According to GGA-PBEsol, tetragonal Y3Fe2Au (space group P4/mmm) has a formation energy of -0.14 eV/atom.

According to r2SCAN+SOC, orthorhombic NbMo3 (space group Immm) (remark: doubtful: it includes the strain energy of another functional's geometry) has a formation energy of -0.09 eV/atom.

According to GAM, trigonal LaInWO6 (space group P312) has a formation energy of -2.05 eV/atom.

At the RPA@r2SCAN level, rhombohedral NbW2B6 (space group R-3m) shows a formation energy of -0.30 eV/atom.

At the r2SCAN meta-GGA level, rhombohedral ordered Ga0.625Al0.375As (space group R3m) (R3m atomic arrangement with 12% mixed pairs) shows a formation energy of -0.52 eV/atom.

According to DFT-LDA, monoclinic Sc2GeTe4 (space group C2/m) (remark: doubtful: it includes the strain energy of another functional's geometry) has a formation energy of -0.86 eV/atom.

At the vdW-DF-C09 level, monoclinic CBr3F3Si (space group C2/m) (remark: doubtful: it includes the strain energy of another functional's geometry) shows a formation energy of -1.32 eV/atom.

According to vdW-DF2, orthorhombic Mn2Co5Si (space group Pbam) (remark: doubtful: it includes the strain energy of another functional's geometry) has a formation energy of -0.02 eV/atom.